DFT results

OH-terminated α-cristobalite SiO₂(101) bearing 4.9 single Si–OH groups per square nanometer, N atom (in C6H19BHfN3O2; bonded to 2 C and Hf; one of 3 alike) of the adsorbed product of the step B-O-H* + Hf(NMe2)4 → B-O-Hf(NMe2)3* + HNMe2 (earlier: BCl3 binds at O-H and loses Cl as HCl, then H2O replaces the grafted group's Cl with OH, releasing HCl (twice)), adsorbed at a surface density of 0.61 × 10¹⁴ per cm²; r2SCAN+rVV10 (remark: the product may have lower forms); N-C bond distance 1.45 Å; N-Hf bond distance 2.03 Å; vertical position with respect to the top non-H surface atom prior to adsorption 3.7 Å
pristine RuAl (110) facet, N atom (bonded to 2 C and Si, and to Ru of the surface; one of 2 alike) of intact adsorbed SiH2(NMe2)2, adsorbed at a surface density of 1.00 × 10¹⁴ per cm²; r2SCAN+rVV10 (remark: at best metastable, as a reacted form is lower); N-C bond distance 1.46 Å; N-Si bond distance 1.90 Å; adsorbate–substrate bond distance d(N–Ru) 2.17 Å; vertical position with respect to the top non-H surface atom prior to adsorption 2.4 Å
clean Ru(0001), N atom (in C6H18N3Ti; bonded to 2 C and Ti, and to Ru of the surface; one of 2 alike) of the adsorbed product of the step Ti(NMe2)4 → Ti(NMe2)3* + NMe2*, adsorbed at a surface density of 0.99 × 10¹⁴ per cm²; r2SCAN+rVV10 (remark: the product may have lower forms); N-C bond distance 1.46 Å; N-Ti bond distance 2.04 Å; adsorbate–substrate bond distance d(N–Ru) 2.19 Å; vertical position with respect to the top non-H surface atom prior to adsorption 2.3 Å
clean W(110), N atom (in C5H15N2Si; bonded to 2 C and Si) of reacted SiMe2(NMe2)2 (split into C5H15N2Si (on W) and CH3 (on W)), adsorbed at a surface density of 0.88 × 10¹⁴ per cm²; r2SCAN+rVV10 (remark: other products may be lower); N-C bond distance 1.45 Å; N-Si bond distance 1.74 Å; vertical position with respect to the top non-H surface atom prior to adsorption 3.6 Å
HfO₂(1̄11) (monoclinic, hydroxylated, 2.3 terminal OH nm⁻² + 2.3 bridging OH nm⁻²), N atom (bonded to 2 C and Si, and to Hf of the surface) of intact adsorbed SiH(NMe2)3, adsorbed at a surface density of 0.76 × 10¹⁴ per cm²; r2SCAN+rVV10; N-C bond distance 1.49 Å; N-Si bond distance 1.82 Å; adsorbate–substrate bond distance d(N–Hf) 2.53 Å; vertical position with respect to the top non-H surface atom prior to adsorption 1.0 Å
4H-SiC (P63mc), interstitial N next to interstitial N, 4H polytype, charge -2, Cs symmetry; HSE06 at r2SCAN's lattice (remark: further local modes may be missing); length of the shortest N–C bond at the defect center 1.430 Å; 2nd shortest N–C bond length at the defect 1.432 Å
bare cubic TaN(100), distorted, N atom (bonded to 2 C, and to Ta of the surface) of intact adsorbed pyridine, coverage 0.65 per nm²; r2SCAN+rVV10 (remark: the thin slab distorts; the surface is metastable, as it has a lower form); N-C bond distance 1.41 Å; adsorbate–substrate bond distance d(N–Ta) 2.14 Å; vertical position with respect to the top non-H surface atom prior to adsorption 1.5 Å
bare, unpassivated (0001) surface of the α polymorph of Al₂O₃, N atom (bonded to 2 C and Zr, and to Al of the surface; one of 3 alike) of intact adsorbed Zr(NEtMe)4, adsorbed at a surface density of 0.73 × 10¹⁴ per cm²; r2SCAN+rVV10; N-C bond distance 1.49 Å; N-Zr bond distance 2.36 Å; adsorbate–substrate bond distance d(N–Al) 1.90 Å; vertical position with respect to the top non-H surface atom prior to adsorption 2.2 Å
clean Rh(111), N atom (bonded to 2 C and Ta; one of 2 alike) of intact adsorbed Ta(NMe2)5, adsorbed at a surface density of 1.01 × 10¹⁴ per cm²; r2SCAN+rVV10 (remark: at best metastable, as a reacted form is lower); N-C bond distance 1.45 Å; N-Ta bond distance 2.07 Å; vertical position with respect to the top non-H surface atom prior to adsorption 4.5 Å
unpassivated silicon (100) in the p(2×2) tilted-dimer structure, N atom (bonded to 2 C and Ti, and to Si of the surface; one of 2 alike) of intact adsorbed Ti(NMe2)4, adsorbed at a surface density of 0.85 × 10¹⁴ per cm²; r2SCAN+rVV10 (remark: partly dissociated, with a bond stretched by over 18%); N-C bond distance 1.48 Å; N-Ti bond distance 2.27 Å; adsorbate–substrate bond distance d(N–Si) 1.85 Å; vertical position with respect to the top non-H surface atom prior to adsorption 1.4 Å